First-principles data

| formula | space group | system | theory | remark | γ<sub>surf</sub> [J/m^2] |
|---|---|---|---|---|---|
| RhTeS2 | R-3m | (11-20) surface, 8.8 Å film | HSE06 hybrid DFT | doubtful: it includes the strain energy of another functional's geometry | 0.62 |
| Co<sub>7</sub>Pt<sub>3</sub>(1 1 0) slab | C2/m, monoclinic | 14.0 Å film | MEAM (force field) | - | 2.25 |
| Sc<sub>3</sub>Hf<sub>4</sub>Zr<sub>4</sub>(0 0 1) slab | Immm, orthorhombic | 17.4 Å film | HSE03 | doubtful: it includes the strain energy of another functional's geometry | 1.95 |
| BaNiSn | P213 | (001) surface, 10.3 Å film | r2SCAN meta-GGA | - | 0.83 |